Computed values

1. Na2Sr5Cl12 (space group #12): r²SCAN+rVV10 electron band mass 0.47 m_0
2. Ba2ErBiO6 (space group #12): DFT (r2SCAN) electron band mass 0.46 m_0
3. Cs2PbCd2S4 (space group #12): r²SCAN+rVV10 electron band mass 0.55 m_0
4. RbTeF5 (space group #62): DFT (r2SCAN) electron band mass 1.50 m_0
5. Ca2C3 (space group #43): DFT (r2SCAN) electron band mass 0.69 m_0
6. CaCu2F11 (space group #140): DFT (r2SCAN) electron band mass 2.30 m_0
7. SrAs2O4 (space group C2/m): r²SCAN+rVV10 electron band mass 1.10 m_0
8. AlRhNpO6 (space group #102): DFT (r2SCAN) electron band mass 4.80 m_0
9. C7H5FO3 (space group #14): r²SCAN+rVV10 electron band mass 3.20 m_0
10. YZnAsS (space group #166): DFT (r2SCAN) electron band mass 0.16 m_0
11. C18H18ClN3O4 (space group #1): r²SCAN+rVV10 electron band mass 9.20 m_0
12. C13H15ClN2O6 (space group #4): r²SCAN+rVV10 electron band mass 4.40 m_0